Calculated properties

Al2 Re1 (I4/mmm) by DFT-r2SCAN -> modulus of rigidity 81 GPa, Young's modulus 212 GPa
Os1 V4 (I4/m) by DFT-r2SCAN -> modulus of rigidity 88 GPa, Young's modulus 236 GPa
Ba4Mo3O10 (I4/mmm) by DFT-r2SCAN -> modulus of rigidity 72 GPa, Young's modulus 186 GPa
Al7 Be1 O48 Ta16 (Cmmm) by DFT-r2SCAN -> modulus of rigidity 127 GPa, Young's modulus 327 GPa
Ac4AsP3 (Pm-3m) by r²SCAN+rVV10 -> modulus of rigidity 44 GPa, Young's modulus 110 GPa
Hf3 N4 (Pnma) by DFT-r2SCAN -> modulus of rigidity 129 GPa, Young's modulus 329 GPa
Sr2Zr3N5 (P21/m) by DFT-r2SCAN -> modulus of rigidity 116 GPa, Young's modulus 277 GPa
Hf4 N9 Y4 (Immm) by DFT-r2SCAN -> modulus of rigidity 120 GPa, Young's modulus 296 GPa
Nb1 Se8 Ti4 (P-3m1) by DFT-r2SCAN -> modulus of rigidity 42 GPa, Young's modulus 101 GPa
Li1 N16 Si8 Ti1 W3 (R3m) by DFT-r2SCAN -> modulus of rigidity 64 GPa, Young's modulus 163 GPa
chi-WCo3 by DFT-r2SCAN -> modulus of rigidity 133 GPa, Young's modulus 340 GPa
Ir1 Ru3 Si4 (R3) by DFT-r2SCAN -> modulus of rigidity 79 GPa, Young's modulus 209 GPa
Cs2AcF5 (Pnma) by DFT-r2SCAN -> modulus of rigidity 13 GPa, Young's modulus 35 GPa
WNi5Cu3 (Pmm2) by DFT-r2SCAN -> modulus of rigidity 87 GPa, Young's modulus 230 GPa
Ga2 Hf1 S2 Se2 (P-3m1) by DFT-r2SCAN -> modulus of rigidity 17 GPa, Young's modulus 42 GPa
TaW2B3 (Cmcm) by DFT-r2SCAN -> modulus of rigidity 213 GPa, Young's modulus 528 GPa